With PBEsol, we obtain for a nanosheet of MoSeTe (remark: doubtful) a CBM depth below vacuum of 3.5 eV.

With PBEsol, we obtain for BaCaMn2Bi4 (space group P4mm) (-1% biaxial strain in the (100) plane) (remark: not the ground state) a cell volume per atom of 28 Å3/atom.

Calculations on Ca$_2$MgMn$_3$ (space group Ama2) with PBE yield a cell volume per atom of 22 Å3/atom.

Calculations on ZrWN$_2$ (space group Pmm2) with LDA yield a formation energy from the elements of -1.4 eV/atom.

With PBEsol+SOC, we obtain for SnGeSi (space group C2/m) (+1% (001) biaxial strain, out-of-plane dimension fixed) an average DOS within approximately ±0.2 eV of the Fermi level of 0.087 states/eV per atom.

Calculations on InGaAlSb$_3$ (space group P3m1) (biaxially strained by +0.5% in the (0001) plane) with PBE (remark: without LO-TO splitting) yield a highest-frequency Γ mode without LO–TO splitting of 301 cm^-1.

Calculations on SrCu$_2$O$_3$ (space group Cmmm) (under 1.5 GPa) with PET-OMat-S (machine-learned potential) yield a cell volume per atom of 13 Å3/atom.

Calculations on WTeMoO9 (space group P3m1) (+3% shear strain between [0001] and [1-100]) with PBEsol (remark: doubtful) yield an average electron effective mass of 0.72 mₑ.

With PBE, we obtain for α-NaS (space group P$\bar{6}$2m) (biaxially strained by +2.4% in the (0001) plane) a hole effective mass (harmonic mean over directions) of 1.119 mₑ, an E$_{strain}$ of 4.559 meV per atom and a ⟨σ$_∥$⟩ (tension positive) of 1.487 GPa.

With PBE, we obtain for ordered Zr$_{0.5}$Ti$_{0.5}$O$_2$ (space group Pmmm) (remark: doubtful) an average electron effective mass of 1.07 mₑ.

With PBE+D3(BJ), we obtain for GeSSe (space group P3m1) an elastic constant C$_{44}$ of 11.00 GPa.

With r2SCAN, we obtain for Ni3Fe (space group P2/m) (remark: doubtful: it includes the strain energy of another functional's geometry) a formation energy from the elements of 0.0 eV/atom.

Calculations on NbMo3S4Se4 (space group Pm) with r2SCAN (remark: doubtful) yield an average DOS within approximately ±0.4 eV of the Fermi level of 0.241 states/eV per atom.

With LDA, we obtain for HfSnO$_4$ (space group P$\bar{3}$m1) (biaxially strained by +1% in the (0001) plane) an E$_{strain}$ of 3.434 meV per atom and a ⟨σ$_∥$⟩ (tension positive) of 4.157 GPa.

Calculations on NbVN$_2$ (space group Pmm2) (biaxially strained by +0.75% in the (001) plane) with PET-OMat-S (machine-learned potential) yield an E$_{strain}$ of 2.609 meV per atom and a ⟨σ$_∥$⟩ (tension positive) of 5.467 GPa.

Calculations on HfWB (space group P3m1) with PBEsol yield a cell volume per atom of 14 Å3/atom.

Calculations on TiSiO$_4$ (space group Cmmm) (biaxially strained by +3% in the (001) plane) with PBEsol yield a wavenumber of the lowest-lying optical phonon at the Brillouin zone centre (negative if imaginary) of -112.5 cm^-1.

With PBEsol, we obtain for ZrSnSe$_4$ (space group Imma) (remark: doubtful: it includes the strain energy of another functional's geometry) a formation energy from the elements of -0.8 eV/atom.

Calculations on a nanosheet of SnS (+1.6% uniaxial strain along the shortest lattice vector) with PBEsol yield a transverse in-plane strain ε$_{trans}$ of -1.143 %.

With PBEsol, we obtain for CsCaH$_3$ (space group Pm$\bar{3}$m) (biaxially strained by +2% in the (111) plane) a hole effective mass (harmonic mean over directions) of 0.811 mₑ, an E$_{strain}$ of 2.420 meV per atom and a ⟨σ$_∥$⟩ (tension positive) of 1.093 GPa.

Calculations on CdCl$_2$ (space group R$\bar{3}$m) with r2SCAN+D3(BJ) (remark: without LO-TO splitting) yield a highest-frequency Γ mode without LO–TO splitting of 234 cm^-1.

With LDA, we obtain for Y$_2$Hf$_2$O$_7$ pyrochlore a cell volume per atom of 12 Å3/atom.

Calculations on TiO$_2$(B) (space group C2/m) (-0.75% strain applied along the [010] axis) with PBEsol (remark: doubtful) yield an average electron effective mass of 1.93 mₑ. Measurements on unstrained TiO2 (anatase, I41/amd) find an electron mass of 1 m_e (single crystal).

With MS2, we obtain for NbWO$_4$ (space group I$\bar{4}$m2) an average DOS within approximately ±0.2 eV of the Fermi level of 0.235 states/eV per atom.